H_i near the SiO2/Si-strained Si0.75Ge0.25(110) interface, d = 9.5 Å from interface 2 into Si0.75Ge0.25, q = +1: 2 Si neighbours, q = -1: 1 Si neighbours by HSE (remark: one site in one model; this method missed its lab check) → thermodynamic charge-state transition energy (+1/-1) from the valence band top of Si0.75Ge0.25 0.48 eV, E_CBM(Si0.75Ge0.25) − ε(+1/-1) 0.42 eV, (+1/-1) charge transition level above the a-SiO2 VBM 4.32 eV, E_c − E(+1/-1), amorphous SiO2 3.15 eV